HISS run on an O vacancy with added H near the interface of amorphous HfO2 on monolayer MoS2, 1.1 Å into the amorphous HfO2 from interface 1 (remark: one site in one model; shallow levels aren't counted; the passivant doesn't stay bonded at the defect; includes a wider rearrangement of the stack) finished: stable charge across the gap of monolayer MoS2 = 3 e
r2SCAN+rVV10 run on O vacancy near the a-Al2O3/monolayer-MoS2 interface, 1.5 angstroms inside the Al2O3 (amorphous) from interface 1 (remark: one site in one model; shallow levels aren't counted; includes a wider rearrangement of the stack; a lower structure may be missing) finished: stable charge across the gap of monolayer MoS2 = 2 e